First-principles data

When CsPo (F4̄3m) is calculated with TASK, the mean density of states in a window of roughly ±0.2 eV centred on E_F is 6.352 states/eV per atom and the average Fermi velocity is 0.364 10⁵ m/s. We ran GGA-PBEsol on Mn₂CoMg (F4̄3m) (remark: doubtful) and found that its mean density of states in a window of roughly ±0.2 eV centred on E_F is 1.049 states/eV per atom, its average Fermi velocity is 1.495 10⁵ m/s, its spin polarization around the Fermi energy is 86.53 % and its largest atomic spin magnetic moment is 2.759 μ_B. We ran GGA-PBEsol on Rh₈Cu (I4/mmm) (+3% [001]/[100] shear strain) and found that its mean density of states in a window of roughly ±0.2 eV centred on E_F is 1.668 states/eV per atom, its energy relative to the unstrained structure is 6.194 meV atom⁻¹ and its shearing stress is 4.903 GPa. We ran GGA-PBEsol on ZrTaRu₂ (P4/mmm) (+2.4% uniaxial strain parallel to [100]) and found that its mean density of states in a window of roughly ±0.2 eV centred on E_F is 0.917 states/eV per atom, its average Fermi velocity is 3.039 10⁵ m/s and its axial stress under uniaxial loading (tensile positive) is 2.490 GPa. We ran WC on Sn₃Se₄ (C2/m) (-1% isotropic strain within the (001) plane) and found that its mean density of states in a window of roughly ±0.2 eV centred on E_F is 0.393 states/eV per atom. We ran WC on epsilon-Cu₃Sn (Pmmn) and found that its mean density of states in a window of roughly ±0.2 eV centred on E_F is 0.265 states/eV per atom. When Pd₂PtFe₅ (Cmmm) is calculated with r²SCAN, the mean density of states in a window of roughly ±0.2 eV centred on E_F is 0.683 states/eV per atom, the spin polarization around the Fermi energy is -63.57 % and the largest atomic spin magnetic moment is 3.144 μ_B. When Cu₆AlSn (P6̄m2) is calculated with r²SCAN, the mean density of states in a window of roughly ±0.2 eV centred on E_F is 0.299 states/eV per atom. When Zr4Co2NiZn (R-3m) is calculated with mBEEF, the mean density of states in a window of roughly ±0.2 eV centred on E_F is 0.978 states/eV per atom. We ran GGA-PBEsol on CoNi₂Si₃ (P4/mmm) and found that its mean density of states in a window of roughly ±0.2 eV centred on E_F is 0.441 states/eV per atom. We ran GGA-PBEsol on AgCu8 (P-31m) (-0.5% uniaxial strain along [1-100]) (remark: doubtful: the k-mesh, or the interpolation on it, may be too coarse) and found that its mean density of states in a window of roughly ±0.2 eV centred on E_F is 0.264 states/eV per atom. When V₂NbGe₂ (P4/mbm) is calculated with r²SCAN+SOC, the mean density of states in a window of roughly ±0.2 eV centred on E_F is 0.794 states/eV per atom. When GdCoPb5 (P4/mmm) is calculated with LDA+U, the mean density of states in a window of roughly ±0.2 eV centred on E_F is 0.663 states/eV per atom, the spin polarization around the Fermi energy is -0.62 % and the largest atomic spin magnetic moment is 6.950 μ_B. When NbRu2Al3 (P4/mmm) (+2.25% shear strain between [001] and [100]) is calculated with MS-PBEl, the mean density of states in a window of roughly ±0.2 eV centred on E_F is 0.689 states/eV per atom, the energy relative to the unstrained structure is 2.812 meV atom⁻¹ and the shearing stress is 2.788 GPa. When HgTlAsSe (R3m) is calculated with r²SCAN, the mean density of states in a window of roughly ±0.2 eV centred on E_F is 0.041 states/eV per atom. We ran MVS on TiMnFePt (Pmmm) (-2.4% uniaxial strain along [001]) (remark: doubtful) and found that its mean density of states in a window of roughly ±0.2 eV centred on E_F is 0.595 states/eV per atom, its average Fermi velocity is 2.802 10⁵ m/s, its spin polarization around the Fermi energy is -85.68 % and its largest atomic spin magnetic moment is 3.394 μ_B. When TiWCSi (R3m) (-2.4% isotropic strain within the (0001) plane) is calculated with MGGAC, the mean density of states in a window of roughly ±0.2 eV centred on E_F is 0.763 states/eV per atom and the average Fermi velocity is 3.938 10⁵ m/s. When PtAu₄ (Immm) is calculated with LDA (VWN), the mean density of states in a window of roughly ±0.2 eV centred on E_F is 0.382 states/eV per atom. When Sr3BiO6 (R-3) (+0.5% uniaxial strain along [0001]) is calculated with OFR2 (remark: doubtful: the average over energy may be far from the value at the Fermi level itself, and can even change the other way), the mean density of states in a window of roughly ±0.2 eV centred on E_F is 1.208 states/eV per atom. We ran SOGGA11 on VCr2CoRh4 (I4/mmm) and found that its mean density of states in a window of roughly ±0.2 eV centred on E_F is 1.189 states/eV per atom, its spin polarization around the Fermi energy is 28.86 % and its largest atomic spin magnetic moment is 1.003 μ_B. When PrRhSi (P4/nmm) is calculated with GGA-PBEsol, the mean density of states in a window of roughly ±0.2 eV centred on E_F is 2.021 states/eV per atom, the spin polarization around the Fermi energy is 86.05 % and the largest atomic spin magnetic moment is 1.984 μ_B. When Mo₃Re₅ (P4/mmm) (at the lattice parameters of Mo₃Cr₅) is calculated with PBEsol+SOC, the mean density of states in a window of roughly ±0.2 eV centred on E_F is 0.777 states/eV per atom. When LaZn₂GaAl (Imm2) (+1% isotropic strain within the (001) plane) is calculated with HSE06, the mean density of states in a window of roughly ±0.2 eV centred on E_F is 0.250 states/eV per atom. We ran r²SCAN+SOC on Ti₆IrBi (Pm3̄) (at 6 gigapascals) (remark: doubtful: the average over energy may be far from the value at the Fermi level itself, and can even change the other way) and found that its mean density of states in a window of roughly ±0.2 eV centred on E_F is 0.971 states/eV per atom.